DFT results

monoclinic HfO2 (space group P21/c), Mg on Hf's site next to a vacancy of O, on the O site with 3 Hf neighbours at a mean 2.08 Å, net spin 0 μB at charge 0 and 1 μB at charge -1, in a metastable form at charge 0 by r²SCAN (remark: such energies were too low in their lab check) → vertical defect-to-conduction-band transition energy, initial charge -1 2.14 eV